Computed values

Q: What does r2SCAN+U give for Fe3TcO6 in P1?
A: The density is 5.71 g/cm^3 and the ΔE vs. competing phases is 18 meV atom⁻¹.